Calculated properties

Compound & Symmetry & System & experiment & Functional & Computed electronic band gap [eV] \\
\hline
TbAu2In & Fm-3m & - & - & r²SCAN+rVV10 & 0.00 \\
LiVNBr & P-6m2 & in the unit cell of LiVNCl & - & LDA & 0.00 \\
K4LiF5 & R-3m & - & - & WC & 6.18 \\
K2CdHgI6 & P4/mmm & under 4.5 GPa & - & GGA-PBEsol & 0.00 \\
SnCdO2 & P4mm & under 3 GPa & - & rev-vdW-DF2 & 0.00 \\
RbGaO2 & Fd-3m & biaxially strained by +1% in the (001) plane & - & HSE06@PBE & 4.24 \\
rutile TiO2 & P42/mnm & +1.5% biaxial strain in the (110) plane & unstrained TiO2 (rutile, P42/mnm): band gap = 3.0 eV (bulk) & HSE & 3.39 \\
Nb2AgCu & P4mm & - & - & AM05 & 0.00 \\
WSTe & R3m & - & - & HSE06@PBE & 0.93 \\
Pb6SSe2Te3 & C2/m & biaxially strained by +3.6% in the (001) plane & - & r²SCAN & 0.47 \\
Mg5ZnO6 & C2/m & biaxially strained by -2% in the (001) plane & - & WC & 3.54 \\
CuAu-ordered Ga2PAs & P-4m2 & biaxially strained by -1.6% in the (001) plane & unstrained GaP0.5As0.5 (alloy, F-43m): band gap = 2.05 eV & MS2 & 1.36 \\
Si7Ge4Sn3 & Cm & - & - & HSE06@PBE & 0.79 \\
PdAu3Sn & P3m1 & - & - & revPBE & 0.00 \\
SrV2O6 & Fm-3m & - & - & MS2 & 0.18 \\
TaAg & Cmmm & in the unit cell of WAg & - & GGA-PBE & 0.00 \\